When MgZn2Al3Sb3Te3 in Pmn21 is calculated with DFT-r2SCAN, the formation energy is -0.47 eV atom⁻¹.
We ran DFT-r2SCAN on Ga2Pt2O7 in P2/m, monoclinic and found that its formation energy is -1.28 eV atom⁻¹.
We ran r2SCAN+rVV10 on Na4TeI2 in I4/mmm, tetragonal and found that its formation energy is -1.24 eV atom⁻¹.
We ran DFT-r2SCAN on MgAgP in P-43m and found that its formation energy is -0.32 eV atom⁻¹.
When Zn2Hg in Cmcm, orthorhombic is calculated with r2SCAN+rVV10, the formation energy is 0.08 eV atom⁻¹.
We ran DFT-HSE06 on GaBiO3 in R3c, rhombohedral and found that its formation energy is -1.48 eV atom⁻¹.
When RbSn3Sb3 in Cmc21 is calculated with DFT-HSE06, the formation energy is -0.20 eV atom⁻¹.
When TiPbO3 in R-3c, rhombohedral is calculated with DFT-r2SCAN, the formation energy is -2.52 eV atom⁻¹. As measured, TiPbO3 (tetragonal, P4mm) has a formation enthalpy of -1145.2 kJ/mol (298 K).
When NbMnLaSrO6 in Pc, monoclinic is calculated with r2SCAN+U, the formation energy is -3.20 eV atom⁻¹.
When Bi6TeO12 in R-3, rhombohedral is calculated with DFT-r2SCAN, the formation energy is -1.28 eV atom⁻¹.
We ran DFT-r2SCAN on GaBe2N in P63/mmc, hexagonal and found that its formation energy is -0.44 eV atom⁻¹.
We ran DFT-r2SCAN on WBaO3F2 in Pbcm, orthorhombic and found that its formation energy is -3.09 eV atom⁻¹.
When InTlTe2 in R3m, rhombohedral is calculated with r2SCAN+rVV10, the formation energy is -0.35 eV atom⁻¹.
When AlZrHfSi in Amm2, orthorhombic is calculated with DFT-PBEsol, the formation energy is -0.71 eV atom⁻¹.
When K6MnZrTiO4F8 in C2/m is calculated with r2SCAN+rVV10, the formation energy is -3.13 eV atom⁻¹.
When ZnYLi4P3 in R3m, rhombohedral is calculated with r2SCAN+rVV10, the formation energy is -0.96 eV atom⁻¹.
We ran DFT-r2SCAN on Al5GaTe9 in Cm, monoclinic and found that its formation energy is -0.52 eV atom⁻¹.
We ran r2SCAN+rVV10 on VTl3O4 in Imm2, orthorhombic and found that its formation energy is -1.69 eV atom⁻¹.
We ran r2SCAN+rVV10 on Al2GaSb3 in I-4m2, tetragonal and found that its formation energy is -0.22 eV atom⁻¹.
When Mg2Al2Ta2O9 in P-3c1 is calculated with DFT-r2SCAN, the formation energy is -2.94 eV atom⁻¹.
When cubic PbBaO3 in Pm-3m, cubic is calculated with DFT-r2SCAN, the formation energy is -1.89 eV atom⁻¹.
When HgLuCsTe3 in Cmcm, orthorhombic is calculated with HSEsol, the formation energy is -1.13 eV atom⁻¹.
When BiSnMnBa in I4/mmm, tetragonal is calculated with r2SCAN+rVV10, the formation energy is -0.53 eV atom⁻¹.
When SeO2 in P42/mbc is calculated with r2SCAN+rVV10, the formation energy is -0.75 eV atom⁻¹. Measurements on it find a formation enthalpy of -56.33 kcal/mol (298 K).